Within PBE0-D3(BJ)//ωB97X-D3(BJ), the gas-phase dissociative ionization e⁻ + IrCl(NH2) → Ir(NH2) + Cl⁺ + 2 e⁻ (remark: not checked against measurements; a ground state's spin is unsure) is found to have a thermochemical threshold E$_{th}$(0 K) of 16.89 eV.
Within PBE0-D3(BJ)//ωB97X-D3(BJ), the gas-phase dissociative ionization e⁻ + MoO2EtCl → MoO2Cl⁺ + C2H5 + 2 e⁻ (remark: not checked against measurements) is found to have a thermochemical threshold E$_{th}$(0 K) of 12.16 eV.
Within PBE0-D3(BJ)//ωB97X-D3(BJ), the formation of the MnCl⁺/O⁻ ion pair in electron collisions with free MnOCl molecules (remark: not checked against measurements) is found to have a thermochemical threshold E$_{th}$(0 K) of 10.44 eV.
Within B2GP-PLYP-D3(BJ)//ωB97X-D3(BJ), dissociative electron ionisation of an isolated Si$_2$H$_6$ molecule into Si$_2$H$_5$⁺, atomic hydrogen and 2 outgoing electrons (remark: not checked against measurements) is found to have a thermochemical threshold E$_{th}$(0 K) of 11.24 eV.
Within PBE0-D3(BJ)//ωB97X-D3(BJ), dissociative electron attachment to gas-phase BCl$_2$(OH$_2$) yielding Cl⁻ and BCl(OH$_2$) (remark: not checked against measurements; a ligand is only loosely held, with no true bond) is found to have a thermochemical threshold E$_{th}$(0 K) of 0.49 eV.
Within ωB97M-V//ωB97X-D3(BJ), the gas-phase ion-pair formation e⁻ + ZnMe(NEtMe) → ZnMe⁻ + NEtMe⁺ (rearranged) + e⁻ (remark: not checked against measurements) is found to have a thermochemical threshold E$_{th}$(0 K) of 7.38 eV.
the gas-phase dissociative electron attachment e⁻ + MoOFCl → MoFCl⁻ + O was studied in CCSD(T)//ωB97X-D3(BJ) (remark: not checked against measurements; a large triples correction), where its thermochemical threshold E$_{th}$(0 K) equals 4.88 eV.
Within ωB97M-V//ωB97X-D3(BJ), the gas-phase ion-pair formation e⁻ + SiMe(NEt2) → Si(NEt2)⁺ + CH3⁻ + e⁻ (remark: not checked against measurements) is found to have a thermochemical threshold E$_{th}$(0 K) of 8.99 eV.
Within ωB97M-V//ωB97X-D3(BJ), the gas-phase dissociative electron attachment e⁻ + SiEt(NMe2)3 → SiEt(NMe2)2⁻ + NMe2 (remark: not checked against measurements) is found to have a thermochemical threshold E$_{th}$(0 K) of 3.18 eV.
the gas-phase ion-pair dissociation e⁻ + AlCl(OH₂) → Al(OH₂)⁺ + Cl⁻ + e⁻ was studied in B2GP-PLYP-D3(BJ)//ωB97X-D3(BJ) (remark: not checked against measurements), where its thermochemical threshold E$_{th}$(0 K) equals 6.63 eV.
Within ωB97M-V//ωB97X-D3(BJ), BCl⁻ formation through loss of neutral AsH$_3$ in DEA to gaseous BCl(AsH$_3$) (remark: not checked against measurements; the neutral has a lower form) is found to have a thermochemical threshold E$_{th}$(0 K) of 0.15 eV.
Within B2GP-PLYP-D3(BJ)//ωB97X-D3(BJ), the gas-phase dissociative ionization e⁻ + SnMe3(NCO) → SnMe3 + NCO⁺ + 2 e⁻ (remark: not checked against measurements) is found to have a thermochemical threshold E$_{th}$(0 K) of 16.04 eV.